1. amorphous HfO2 with 6.7 OH per nm², surface Hf atom (bonded to 6 O, and to N of the adsorbate; 3.2 Å below the adsorbate-free surface's top heavy atom) beside intact adsorbed BuNH2, coverage 0.84 per nm²: PBEsol ΔSCF on r²SCAN+rVV10 geometries (remark: its lab check passed, but had no case like this; one small patch, and a learned potential made the glass; its calibration, in a metal, may not carry over; less sure for a transition metal in a compound) Hf 4f7/2 core-level binding energy (CLBE, from the surface's pre-adsorption vacuum level, aligned to one measured peak) 20.37 eV